DFT results

amorphous InZnO_x (In/Zn = 1/3), O atom (bonded to 2 In and 1 Zn; 3.55 Å from the defect) at an O vacancy holding one H (charge -1; as H on metal; the missing O was bonded to 2 In and 2 Zn; nearest metals Zn at 1.8 Å, In at 2.0 Å, In at 2.3 Å, Zn at 2.4 Å and Zn at 3.3 Å) | LAK on r2SCAN geometries (remark: such values missed their lab check; a learned potential made the glass; it may ionize in a larger cell; metals trap two of the electrons, and in HSE06 such forms are almost never as stable as charge +1) | ¹⁷O NMR quadrupolar coupling parameter C_Q: 4.49 MHz
wurtzite GaN with 12.5% Li and 12.5% Nb on the cation sublattice, stress-free, one quasi-random Ga36Li6Nb6N48 cell | r2SCAN+rVV10 (remark: not checked against measurements; the gap is narrow, which makes responses unsure) | open-circuit LA velocity along c, vL^D: 6.47 km/s
one Mo adatom on Mo(110) with substitutional Co at x = 0.25 in the first atomic layer | GGA-PBEsol (remark: not checked against measurements; the added element's arrangement is assumed) | Ed (hopping, easiest direction): 1.204 eV | activation energy for adatom exchange with a surface atom: 0.811 eV
perovskite-phase SrTiO3, (111) film clamped to the lattice of SrRuO3, space group Cc, pseudocubic axes a ≤ b ≤ c, single domain at 0 K and fixed strain | r2SCAN+rVV10 with PBEsol's Born charges and ε∞ (remark: this method missed its lab check; functionals disagree over twofold along one direction; functionals disagree on whether it's polar; the cell is polar, so this may be a frozen ferroelectric's response; omits the quantum motion that keeps real SrTiO3 non-polar) | average static dielectric constant: 500 | out-of-plane static dielectric constant: 242 | εa(0): 487 | b-axis static dielectric constant: 510 | static k value in the c direction: 510
amorphous SiO2 with 4.1 OH per nm², carrying the product of O-H* + Ru(dmpd)2 → O-Ru(dmpd)* + Hdmpd, H2 adsorbed, 1.45 nm² cell | r2SCAN+rVV10 (remark: one patch of a glass that a learned potential made; the precursor's own reaction is doubtful; the slab has a lower form) | shortest hydrogen–ruthenium distance, from the molecule to the surface: 1.74 angstrom | maximum H-H bond elongation in the molecule upon adsorption: 15 % | Bader charge of the adsorbate: -0.04 e
gas-phase dissociative ionization e⁻ + Se(OH)(OiPr) → Se(OiPr) + OH⁺ + 2 e⁻ | CCSD(T)//ωB97X-D3(BJ) (remark: not checked against measurements) | thermochemical threshold at 0 K: 15.81 eV
calcium silicide (CaSi2) (R-3m), C substitutional on Si, the 6c Si site whose nearest neighbor is Si at 2.43 Å | RPBE + defect scattering theory (remark: not checked against measurements) | average residual resistivity per at.% over crystal directions, dilute limit: 10.2 μΩ cm per at.%
the gas-phase reaction GaBr3(PH3) → GaBr3 + PH3 | a collision-limit estimate on PBE0-D3(BJ) (remark: not checked against measurements) | upper bound on log10(k∞/s⁻¹) at 200 °C: 9.7 | upper bound on log10(k∞/s⁻¹) at 300 °C: 11.0 | upper bound on log10(k∞/s⁻¹) at 400 °C: 11.9
amorphous oxide with a metal composition of In:Ga:Zn = 2:2:1, mean spectrum of 32 random O atoms, defect-free, 1 eV broadening, energy scale calibrated to ZnO's measured peak | r2SCAN with half a core hole (remark: such values missed their lab check; a learned potential made the glass) | oxygen K-edge XAS onset (0.25 Mb cross-section threshold): 531.71 eV | normalized first moment of the O K-edge XAS spectrum over 528–548 eV: 538.70 eV | O K-edge absorption peak energy (single peak): 538.0 eV
F-for-O substitution in amorphous In-Ga oxide with 3 In to every 1 Ga, mean over sites | HSE (remark: a learned potential made the glass; not checked against measurements; the sites that gave a value needn't be typical) | energy of the oxygen vacancy filling reaction with half a molecule of F2 (defect charge 0 unfilled and +1 filled, Fermi level at the conduction band minimum, negative if favoured): -4.61 eV
an antiparallel bilayer of PtSe2 sliding from AbC AcB to AbC BaC stacking, at +4% biaxial strain, sites lettered from the bottom, anions in capitals | LDA (remark: not checked against measurements) | in-plane lattice parameter a constrained to the monolayer value with the stated strain applied: 3.826 angstrom | change in the electrostatic potential offset (upper vacuum plateau minus lower): -191.0 mV | half the magnitude of the change in 2D out-of-plane polarization on switching: 0.846 pC/m | barrier to relative in-plane translation of the layers: 39.59 meV per unit cell | energy barrier per unit area for interlayer sliding: 3.123 meV/Å² | peak shear stress between the layers: 711 MPa
gas-phase ion-pair formation e⁻ + CH2=CMeCOOMe → CH3OC(O)CCH2⁺ (rearranged) + CH3⁻ + e⁻, parent molecule: methyl methacrylate | CCSD(T)//ωB97X-D3(BJ) (remark: not checked against measurements) | thermochemical threshold at 0 K: 12.47 eV
decomposition of TiNBr* to TiN* and Br* on the N/Ti-terminated (100) surface of TiN | harmonic transition-state theory on rev-vdW-DF2 (remark: this method missed its lab check on barriers) | log10(k1/s⁻¹), forward step, T = 200 °C: 1.2 | log10(k1/s⁻¹), forward step, T = 300 °C: 3.2 | log10(k1/s⁻¹), forward step, T = 400 °C: 4.5 | base-10 logarithm of the per-site reverse rate constant in s⁻¹ at 300 °C and unit coverages: 12.0
B4 ZnO, vacancy on the Zn sublattice, charge -1, spin 1/2, about Cs symmetry, nucleus: Zn with 4 O at 1.89 to 2.02 Å, 5.18 Å from the atom with the most spin, mean of 2 alike | r2SCAN on HSE06 geometries (remark: the isotropic part lacks core polarization) | isotropic hyperfine coupling constant of ⁶⁷Zn: -4.16 MHz | b(⁶⁷Zn) (hyperfine convention A∥ = a + 2b): 0.82 MHz
alpha-GaN, Mo interstitial, net spin 2 μB at charge +4 and 3 μB at charge +3, in a metastable form at charge +4 | r²SCAN (remark: one charge would lose its carrier to a band; such values missed their lab check) | lattice relaxation energy in charge state +4, starting from the relaxed structure of charge state +3: 0.65 eV | Huang–Rhys factor for lattice relaxation after the charge-state change +3 → +4, evaluated in charge state +4: 19 | effective mode energy in charge state +4, one-dimensional +4/+3 configuration coordinate: 28 meV | lattice relaxation energy in charge state +3, starting from the relaxed structure of charge state +4: 0.79 eV | Huang–Rhys factor for lattice relaxation after the charge-state change +4 → +3, evaluated in charge state +3: 23 | effective mode energy in charge state +3, one-dimensional +4/+3 configuration coordinate: 30 meV
Si vacancy near the interface of coherently strained Si0.5Ge0.5 on a Si(001) substrate, 0.7 Å into the Si from interface 1, at a site bonded to 1 Ge + 3 Si, Fermi level at the VBM of Si0.5Ge0.5, against Si | r²SCAN (remark: one site in one model; not checked against measurements) | formation energy, charge state +2: 4.44 eV | formation energy, charge state +1: 3.99 eV
amorphous In-Ga-Zn oxide (In:Ga:Zn = 5:1:6), Zn atom (bonded to 4 O; 2.70 Å from the defect) at interstitial H (charge +1; as a hydroxyl; nearest metals Zn at 2.5 Å, In at 2.5 Å, Ga at 2.6 Å, Zn at 2.7 Å and Zn at 3.0 Å) | HSE06 on r2SCAN geometries (remark: such values missed their lab check; a learned potential made the glass; includes a lasting rearrangement of the glass) | ⁶⁷Zn quadrupolar coupling constant C_Q: 31.8 MHz
a-Si3N4 with 4.3 NH2/nm² and 4.3 NH/nm², H2O adsorbed on a full inhibitor layer of hexafluoroacetylacetone (enol) (bound by Hhfac + NH2* → C5HO2F6* + NH3; 1.7 per nm²), 1.16 nm² cell | transition-state theory on rev-vdW-DF2//r2SCAN+rVV10 (remark: r2SCAN+rVV10 missed its lab check on layers' densities and losses; one patch of a glass that a learned potential made; the slab has a lower form) | log10 of the molecular desorption rate constant in s⁻¹ at 150 °C: 12.9
H2 adsorbed on bare W(110), coverage 0.88 per nm², intact | rev-vdW-DF2 (remark: the same calculation in r2SCAN+rVV10 missed its lab check; partly dissociated, with a bond stretched by over 18%; at best metastable, as a reacted form is lower in r2SCAN+rVV10) | adsorption energy (negative if bound): -0.43 eV
Si4O5N2/Si(001) interface with a nearby oxygen vacancy, 0.3 Å into the amorphous Si4O5N2 from interface 1, total charge 0, reaction: Si-Si + H2O → Si-OH + H-Si | HISS (remark: one path at one site in one model; an end point may not be fully relaxed; the path dips below its end; not checked against measurements) | energy of the reaction-path end point relative to the neutral site and H2O at infinite separation: 0.75 eV
diamond cubic Si (Fd-3m), Sn–vacancy pair, in its lowest form at each charge | HSE | V_rel (q = +1, EF = VBM): -10.1 Å³ | charge-state +1 relaxation volume, Fermi level pinned to the conduction band edge: -13.0 Å³ | lowest (most negative or least positive) strain derivative of the formation energy among defect orientations, (001) biaxial tension, charge state +1, Fermi level at the valence band maximum: 57 meV/% | maximum dE_f/dε over defect orientations for biaxial tensile strain in the (001) plane, q = +1, EF at the VBM: 88 meV/% | dE_f/dε for uniaxial stress ∥ [110] (ε > 0 in tension, q = +1, EF = E_VBM, min. over orientations): -47 meV/% | max. dE_f/dε over orientations (uniaxial stress ∥ [110], tensile ε > 0, q = +1, EF = E_VBM): 101 meV/%
oxygen vacancy (V_O) close to the interface between amorphous SiO2 and amorphous InGaZnO4, 2.2 Å into the amorphous InGaZnO4 from interface 1, total charge +1, reaction: H in the O vacancy → the vacancy + H on a nearby anion | HSE (remark: one path at one site in one model; an end point may not be fully relaxed; may include a change elsewhere in the stack; not checked against measurements) | forward energy barrier: 1.49 eV
wurtzite AlN, P substitutional on Al, charge +2 | r²SCAN (remark: such values missed their lab check) | initial-state N 1s ΔBE referenced to the defect-free host (1 atom, distance to defect center 1.7 Å, algebraic minimum over 2 nonequivalent sites at that distance): 2.49 eV | initial-state N 1s core-level binding energy shift relative to the pristine crystal, averaged over 3 atoms at 1.7 Å from the defect center (higher value of 2 inequivalent site types at that distance): 2.56 eV | initial-state chemical shift of the nitrogen 1s binding energy for one atom 3.1 Å from the centre of the defect, referenced to the perfect lattice: 0.86 eV
amorphous solid Ti3Al, melt-quenched | GGA-PBEsol (remark: a learned potential made the glass) | D(EF): 1.2 states/(eV atom) | energy above the P63/mmc crystal: 0.197 eV/atom
Si(CH3)3* fragmentation step giving Si(CH3)2* + CH3* on an Cu(111) slab | r2SCAN+rVV10//rev-vdW-DF2 (remark: the same calculation in rev-vdW-DF2 missed its lab check; only an estimate, as no saddle converged) | energy barrier for the surface reaction from the adsorbed initial state: 1.07 eV
gas-phase ion-pair formation e⁻ + HfF4(OMe2) → HfF4⁻ + Me2O⁺ + e⁻ | PBE0-D3(BJ)//ωB97X-D3(BJ) (remark: not checked against measurements) | thermochemical threshold at 0 K: 10.00 eV
Pca2₁ Hf0.5Zr0.5O2 with 12.5% V on cation sites and 6.25% N on anion sites, stress-free, one quasi-random Hf14Zr14V4O60N4 cell, single domain, axis 1 the long one and 3 along the polarization as counted from fluorite | HSE (remark: not checked against measurements; the polar phase is strongly distorted) | elastic constant C11: 206 GPa | elastic constant C22: 375 GPa | elastic constant C33: 344 GPa | elastic constant C23: 129 GPa | elastic constant C13: 42 GPa | elastic constant C12: 104 GPa
gas-phase dissociative electron attachment e⁻ + tBuCHO → CH3C(CH2)(CH3)CHO + H⁻, parent molecule: 2,2-dimethylpropanal | r2SCAN-D4//ωB97X-D3(BJ) (remark: not checked against measurements) | thermochemical threshold at 0 K: 3.38 eV
wurtzite GaN doped with 8.33% Lu on the cation sites, (0001) film at +2% biaxial strain, one quasi-random Ga44Lu4N48 cell, uniform polarization reversal through the layered hexagonal structure | LDA (remark: the same calculation in r2SCAN+rVV10 missed its lab check; real films switch at far lower fields) | homogeneous-switching coercive field from the path's steepest slope, forward: 33.7 MV/cm | intrinsic Ec from the steepest slope of the path (backward): 34.0 MV/cm
one Au atom on free-standing pristine graphene, at 6% biaxial tension | HSE06+rVV10 on r2SCAN+rVV10 geometries (remark: the same calculation in r2SCAN+rVV10 missed its lab check) | binding strength at the deepest site, measured from the isolated atom (positive if bound): 0.44 eV | energy at the top of the pass-through barrier, relative to the atom far from the sheet: 7.21 eV
aqueous reaction Si(CH3)3(OSi(CH3)3) + H2O → Si(OH)(CH3)3 + Si(OH)(CH3)3, undissociated molecules at 1 mol/L in pure water, no explicit solvent | PBE0-D3(BJ)/SMD//B3LYP-D4 (remark: checked against only a few measurements) | reaction free energy at 25 °C: 6.6 kJ/mol
gas-phase dissociation CoMe(CO)⁺ → Co(CO)⁺ + CH3 | ωB97M-V//ωB97X-D3(BJ) (remark: not checked against measurements) | reaction energy for dissociation at 0 K: 1.69 eV